DFT results

Calculations on a neutral vacancy on the bismuth sublattice (next to 2 Se and 4 Te) in a sheet of ordered Bi2Se0.5Te2.5 (simulation box of 20 atoms) with HSE06+D3(BJ) (remark: doubtful: the cell, or its vacuum, may be too small for this result) yield an ionization potential of 5.6 eV.